monoclinic HfO2 (space group P21/c, No. 14), Ag_{Hf}, charge 0, spin 1/2, about C1 symmetry, nucleus: O with 1 Ag at 1.97 Å and 2 Hf at 2.09 to 2.12 Å, 2.76 Å from the atom with the most spin by hybrid DFT (HSE06) → smallest-magnitude principal value of the ¹⁷O hyperfine tensor -2.65 MHz, principal component of A(¹⁷O) with the second-largest magnitude -2.87 MHz, ¹⁷O A-tensor eigenvalue of largest magnitude -14.4 MHz, core spin-polarisation contribution to A_iso(¹⁷O) 3.11 MHz